{"formula": "La4As2PS", "sg": "P2/m, No. 10", "xc": "r2SCAN+rVV10", "remark": "metallic, and in good metals electrons carry most of the heat", "ratio of bulk to shear moduli (K/G)": 1.68, "longitudinal sound velocity vL [km s⁻¹]": 4.93, "speed of sound (transverse waves) [km s⁻¹]": 2.84, "average acoustic velocity [km s⁻¹]": 3.15, "ΘD [K]": 310, "minimum lattice thermal conductivity κ_min [W/mK]": 0.64}
{"formula": "In3Ir2Sr4", "sg": "C2/m, No. 12", "xc": "DFT (r2SCAN)", "formation enthalpy [eV per atom]": -0.4}
{"formula": "Rh6LaGe3Si", "sg": "P-6m2, No. 187", "xc": "DFT (r2SCAN)", "Im ε_inter at ħω = 3 eV": 15, "Im ε_inter at ħω = 5 eV": 9.1}
{"formula": "Mn2La2Si2N", "sg": "C2/m, No. 12", "xc": "DFT (r2SCAN)", "stiffness coefficient c44 [GPa]": 77.8, "stiffness coefficient c55 [GPa]": 53.5, "stiffness coefficient c66 [GPa]": 61.6, "stiffness coefficient c15 [GPa]": 3.2, "stiffness coefficient c25 [GPa]": -9.2, "stiffness coefficient c35 [GPa]": -22.2}
{"formula": "C2H2BClF3N", "sg": "P-1, No. 2", "xc": "r2SCAN+rVV10", "CBM effective mass [m_0]": 19.00}
{"formula": "EuAl3CmO7", "sg": "Cmm2, No. 35", "xc": "DFT (r2SCAN)", "per-atom curium 6d orbital population (occupied states)": 1.1, "Cm 6d band centre vs. EF (occupied states) [eV]": -6.90, "per-atom curium 5f orbital population (occupied states)": 7.1, "Cm 5f band centre vs. EF (occupied states) [eV]": -4.66, "per-atom electron population of the occupied O(2p) states": 5.1, "EF-referenced center of mass of the occupied O 2p partial DOS [eV]": -6.62}
{"formula": "Sn12Au6Ge", "sg": "R-3, No. 148", "xc": "DFT (r2SCAN)", "average Au Bader charge [e]": -0.99, "average Sn Bader charge [e]": 0.52, "average Ge Bader charge [e]": -0.34}
{"formula": "IrFe6Si", "sg": "P4/mmm, No. 123", "xc": "DFT (r2SCAN)", "plasma frequency ωp [eV]": 4.94, "rms electron group velocity at EF [×10⁵ m/s]": 3.88, "resistivity–mean free path product (ρλ) [×10⁻¹⁶ Ω m²]": 9.49, "lowest free-carrier plasma energy [eV]": 4.82, "maximum plasma frequency [eV]": 5.17, "best-axis ρλ [×10⁻¹⁶ Ω m²]": 8.89}